{"compound": "NaZnSO4F", "space_group": "C2/c, No. 15", "method": "DFT (r2SCAN)", "formation energy [eV per atom]": -2.0}
{"compound": "Rb6CaI8", "space_group": "R-3", "method": "r2SCAN+rVV10", "formation energy [eV per atom]": -1.7}